Computed values

| formula | symmetry | system | method | remark | total (electronic + ionic) dielectric constant |
|---|---|---|---|---|---|
| CsKNb2O6 | R3m | - | r2SCAN meta-GGA | - | 16.5 |
| CaCP₂ | No. 166 | - | DFT (PBEsol) | doubtful | 17.7 |
| CsYLuF₇ | No. 38 | - | DFT (PBEsol) | - | 8.2 |
| Sc₃SbGa₄O₁₂ | No. 3 | - | DFT (PBEsol) | - | 20.9 |
| RbMgSb | No. 129 | - | r2SCAN meta-GGA | - | 10.8 |
| LiRhS₂ | No. 164 | [0001]–[11̄00] shear strain: +4.5% | DFT (PBEsol) | doubtful | 19.5 |
| KAuC₂ | No. 131 | (001) biaxial strain, ε = -2.4% | DFT (PBEsol) | - | 9.3 |
| K₂LuInO₄ | No. 10 | - | r²SCAN+D3(BJ) | - | 11.4 |